Simulation summary

ScSbSeTe2, 2D form, biaxially strained in plane by +1.2% by revTPSS (remark: doubtful) -> CBM depth below vacuum 5.05 eV
cobalt monogermanide (Pm-3m) by DFT (LDA) -> net spin moment 0.28 Bohr magnetons per atom
ordered W0.5Mo0.5S0.5Te1.5 (Imm2), ε_biax = -3% in the (010) plane by rev-vdW-DF2 (remark: doubtful) -> elastic strain energy 24.82 meV per atom
ordered Hf0.5Ti0.5NiSn (Pmn21), ε_biax = +4.5% in the (100) plane by HSE03 (remark: doubtful: the gap is so narrow that the bands may be crossed or inverted) -> calculated energy band gap 0.09 eV